trigonal Al2AsP in P3m1, No. 156, (11-20) facet, 9.9 Å thick film by HSE06@PBE → electron affinity 3.62 eV
BiSeCl in Pnma, (010) surface, 6.2 Å film by DFT-LDA → electron affinity 4.59 eV
rhombohedral Bi2Se3 in R-3m, No. 166, sheet, 1-layer by PBEsol+D3 → electron affinity 5.09 eV
orthorhombic In2Ga2AlAs5 in Imm2, No. 44, (100) facet, 8.2 Å thick film by DFT (PBE) → electron affinity 3.82 eV
TiO2(B) in C2/m, No. 12, (100) facet, 5.9 Å thick film by rev-vdW-DF2 → electron affinity 4.86 eV [measured: TiO2 (phase not stated): electron affinity = 4.1 eV (from conduction band minimum versus vacuum)]
orthorhombic BaCO3 in Pnma, No. 62, (001) facet, 8.9 Å thick film by PBE+D3(BJ) → electron affinity 0.55 eV
MgZn4S5 in R3m, (11-20) surface, 5.8 Å film by r2SCAN meta-GGA → electron affinity 3.10 eV
tetragonal Sr2ZrSnO6 in P4/mbm, No. 127, (100) facet, 11.6 Å thick film by rev-vdW-DF2 → electron affinity 4.16 eV